Computed values

| crystal | space group | theory | maximum electromechanical coupling coefficient k_t² [%] | largest d33 over all crystal orientations [pC/N] | maximum longitudinal piezoelectric stress coefficient [C/m²] | maximum effective transverse piezoelectric coefficient e31,f [C/m²] | maximum longitudinal piezoelectric voltage coefficient [mV m/N] | largest ratio of the squared effective piezoelectric coefficient e31,f to the absolute permittivity [GPa] |
|---|---|---|---|---|---|---|---|---|
| Li2Ge2O5 | Ccc2, orthorhombic | r2SCAN | 4.8 | 7.3 | 0.56 | 0.63 | 122.8 | 7.3 |